Calculations on the reaction Al (adatom) + Ge (top layer) → Al (top layer) + Ge (adatom) (incorporation of an adatom) on clean Ge(001)-2x1 (slab model with a 2.56 nm² lateral cell) with r2SCAN+rVV10 (remark: not checked against measurements) yield an E_incorp (negative if energetically favourable) of -0.14 eV. Calculations on the reaction Ge (adatom) + Si (top layer) → Ge (top layer) + Si (adatom) (incorporation of an adatom) on clean Si(001)-2x1 (slab model with a 2.36 nm² lateral cell) with rev-vdW-DF2//r2SCAN+rVV10 (remark: not checked against measurements) yield an E_incorp (negative if energetically favourable) of 0.05 eV. With HSE06-D3(BJ)//r2SCAN+rVV10, we obtain for the reaction Be (adatom) + Ga (top layer) → Be (top layer) + Ga (adatom) (incorporation of an adatom) on GaN(11-20) surface without adsorbates (slab model with a 1.14 nm² lateral cell) (remark: not checked against measurements) an E_incorp (negative if energetically favourable) of -1.87 eV. Calculations on the reaction P (adatom) + Sb (top layer) → P (top layer) + Sb (adatom) (incorporation of an adatom) on clean Si(001)-(2×1) with a top layer of Sb (slab model with a 2.36 nm² lateral cell) with RPBE//r2SCAN+rVV10 (remark: not checked against measurements; includes a rearrangement of the surface) yield an E_incorp (negative if energetically favourable) of -0.89 eV. With HSE06-D3(BJ)//r2SCAN+rVV10, we obtain for the reaction Al (adatom) + Si (top layer) → Al (top layer) + Si (adatom) (incorporation of an adatom) on clean Si(001)-2x1 with its in-plane lattice constant changed by +1.5% (slab model with a 2.44 nm² lateral cell) (remark: not checked against measurements; includes a change in the dimers' buckling and spins) an E_incorp (negative if energetically favourable) of -0.08 eV. With r2SCAN+rVV10, we obtain for the reaction Mg (adatom) + Al (top layer) → Mg (top layer) + Al (adatom) (incorporation of an adatom) on AlN(11-20) surface without adsorbates (slab model with a 1.07 nm² lateral cell) (remark: not checked against measurements) an E_incorp (negative if energetically favourable) of 0.60 eV. With RPBE//r2SCAN+rVV10, we obtain for the reaction P (adatom) + Si (top layer) → P (top layer) + Si (adatom) (incorporation of an adatom) on clean Si(001)-2×1, strained by −3.0% in its plane (2.22 nm² cell) (remark: not checked against measurements) an E_incorp (negative if energetically favourable) of -0.43 eV. Calculations on the reaction Pb (adatom) + Ge (top layer) → Pb (top layer) + Ge (adatom) (incorporation of an adatom) on clean Ge(001)-2×1 (2.56 nm² cell) with RPBE//r2SCAN+rVV10 (remark: not checked against measurements) yield an E_incorp (negative if energetically favourable) of 0.22 eV. Calculations on the reaction Sn (adatom) + Si (top layer) → Sn (top layer) + Si (adatom) (incorporation of an adatom) on clean Si(001)-2×1 (2.36 nm² cell) with rev-vdW-DF2//r2SCAN+rVV10 (remark: not checked against measurements) yield an E_incorp (negative if energetically favourable) of 0.22 eV. Calculations on the reaction Al (adatom) + Ga (top layer) → Al (top layer) + Ga (adatom) (incorporation of an adatom) on GaN(11-20) surface without adsorbates (slab model with a 1.14 nm² lateral cell) with r2SCAN+rVV10 (remark: not checked against measurements; includes a rearrangement of the surface) yield an E_incorp (negative if energetically favourable) of -1.74 eV. With HSE06-D3(BJ)//r2SCAN+rVV10, we obtain for the reaction Ga (adatom) + Si (top layer) → Ga (top layer) + Si (adatom) (incorporation of an adatom) on clean Si(001)-2x1 with its in-plane lattice constant changed by −1.5% (slab model with a 2.29 nm² lateral cell) (remark: not checked against measurements) an E_incorp (negative if energetically favourable) of 0.17 eV. With HSE06-D3(BJ)//r2SCAN+rVV10, we obtain for the reaction Al (adatom) + As (top layer) → Al (top layer) + As (adatom) (incorporation of an adatom) on clean Si(001)-(2×1) with a top layer of As (slab model with a 2.36 nm² lateral cell) (remark: not checked against measurements) an E_incorp (negative if energetically favourable) of 0.09 eV. Calculations on the reaction Al (adatom) + Sb (top layer) → Al (top layer) + Sb (adatom) (incorporation of an adatom) on clean Si(001)-2×1, with its top layer of Sb (simulation box cross-sectional area: 2.36 nm2) with rev-vdW-DF2//r2SCAN+rVV10 (remark: not checked against measurements) yield an incorporation energy (negative if favourable) of 0.15 eV. With RPBE//r2SCAN+rVV10, we obtain for the reaction Ge (adatom) + In (top layer) → Ge (top layer) + In (adatom) (incorporation of an adatom) on InN(11-20) surface without adsorbates (slab model with a 1.40 nm² lateral cell) (remark: not checked against measurements) an E_incorp (negative if energetically favourable) of -1.44 eV. With RPBE//r2SCAN+rVV10, we obtain for the reaction Te (adatom) + Ge (top layer) → Te (top layer) + Ge (adatom) (incorporation of an adatom) on clean Si(001)-2×1, with its top layer of Ge (simulation box cross-sectional area: 2.36 nm2) (remark: not checked against measurements; includes a rearrangement of the surface) an incorporation energy (negative if favourable) of -0.33 eV. Calculations on the reaction Be (adatom) + Al (top layer) → Be (top layer) + Al (adatom) (incorporation of an adatom) on AlN(11-20) surface without adsorbates (slab model with a 1.07 nm² lateral cell) with rev-vdW-DF2//r2SCAN+rVV10 (remark: not checked against measurements) yield an E_incorp (negative if energetically favourable) of -0.61 eV. Calculations on the reaction Mg (adatom) + Ga (top layer) → Mg (top layer) + Ga (adatom) (incorporation of an adatom) on GaN(10-10) surface without adsorbates (slab model with a 1.32 nm² lateral cell) with r2SCAN+rVV10 (remark: not checked against measurements) yield an E_incorp (negative if energetically favourable) of -0.97 eV. With rev-vdW-DF2//r2SCAN+rVV10, we obtain for the reaction Ge (adatom) + Ga (top layer) → Ge (top layer) + Ga (adatom) (incorporation of an adatom) on clean GaN(11-20) (1.14 nm² cell) (remark: not checked against measurements) an E_incorp (negative if energetically favourable) of -0.53 eV. Calculations on the reaction S (adatom) + Si (top layer) → S (top layer) + Si (adatom) (incorporation of an adatom) on clean Si(001)-2x1 with its in-plane lattice constant changed by +1.5% (slab model with a 2.44 nm² lateral cell) with RPBE//r2SCAN+rVV10 (remark: not checked against measurements) yield an E_incorp (negative if energetically favourable) of 0.82 eV. With HSE06-D3(BJ)//r2SCAN+rVV10, we obtain for the reaction Ge (adatom) + Al (top layer) → Ge (top layer) + Al (adatom) (incorporation of an adatom) on clean AlN(11-20) (1.07 nm² cell) (remark: not checked against measurements) an E_incorp (negative if energetically favourable) of 1.12 eV. Calculations on the reaction Be (adatom) + In (top layer) → Be (top layer) + In (adatom) (incorporation of an adatom) on clean InN(10-10) (1.61 nm² cell) with RPBE//r2SCAN+rVV10 (remark: not checked against measurements; a carrier lies partly on the slab's underside) yield an E_incorp (negative if energetically favourable) of -1.77 eV. Calculations on the reaction Si (adatom) + Ga (top layer) → Si (top layer) + Ga (adatom) (incorporation of an adatom) on clean GaAs(110) (1.35 nm² cell) with HSE06-D3(BJ)//r2SCAN+rVV10 (remark: not checked against measurements) yield an E_incorp (negative if energetically favourable) of -0.82 eV. Calculations on the reaction Te (adatom) + Si (top layer) → Te (top layer) + Si (adatom) (incorporation of an adatom) on clean Si(001)-2x1 with its in-plane lattice constant changed by +1.5% (slab model with a 2.44 nm² lateral cell) with HSE06-D3(BJ)//r2SCAN+rVV10 (remark: not checked against measurements; includes a change in the dimers' buckling and spins) yield an E_incorp (negative if energetically favourable) of 0.47 eV. With RPBE//r2SCAN+rVV10, we obtain for the reaction Zn (adatom) + In (top layer) → Zn (top layer) + In (adatom) (incorporation of an adatom) on InN(11-20) surface without adsorbates (slab model with a 1.40 nm² lateral cell) (remark: not checked against measurements) an E_incorp (negative if energetically favourable) of -0.45 eV.